Crystal  Space group  System  Functional  Remark  Surface energy σ [J/m²]
Ni$_6$RuZn  P$\bar{6}$m2  (10$\bar{1}$0) face  r2SCAN  -  2.16
ErPt$_2$Al$_3$  P6/mmm  (10$\bar{1}$1) face  r2SCAN  -  1.74
Hf$_5$Al$_2$C$_3$  R$\bar{3}$m  (01$\bar{1}$5) face  r2SCAN  -  2.18
ZrAs2  Pnnm  (110) surface  r2SCAN  -  0.90
W$_2$RuN  P$\bar{6}$m2  (20$\bar{2}$1) face  r2SCAN  -  3.33
ThCu4Zn  F-43m  (211) surface  r2SCAN  -  1.61
Heusler Rh$_2$TiSn  -  (331) face  r2SCAN  -  1.36
Ca$_4$Rh$_7$As$_6$  Im$\bar{3}$m  (100) face  r2SCAN  -  1.42
SnGe$_4$O$_9$  C2  (110) face  r2SCAN  may be polar  0.99
ThAl$_2$Ge$_2$  P$\bar{3}$m1  (01$\bar{1}$3) face  r2SCAN  -  0.74
Ag2CdSn3Se2S6  R-3m  (01-15) surface  r2SCAN+rVV10  -  0.61
Ni$_8$Ru  I4/mmm  (100) face  r2SCAN  -  2.46